Computed values

DFT-r2SCAN run on Co6 Ge1 Si2 Zn3 [No. 65], (001) biaxial strain, ε = +2% (remark: without LO-TO splitting) finished: highest-frequency Γ mode without LO–TO splitting = 359 cm⁻¹
HSE06+D3(BJ) run on ThOHF [R-3m] finished: calculated energy gap = 5.77 eV